DFT results

| Formula | Symmetry | Functional | Relative contribution of phonon coherences to the lattice thermal conductivity at 600 K (BTE, r2SCAN+U) [%] | Average phonon linewidth-to-frequency ratio at 600 K from the Boltzmann transport equation with r2SCAN+U [%] |
|---|---|---|---|---|
| rhombohedral perovskite lanthanum chromite | - | Boltzmann equation in r2SCAN+U | 25.90 | 5.93 |
| Ra2U2O7 | Cmcm | Boltzmann equation in r2SCAN+U | 25.00 | 5.90 |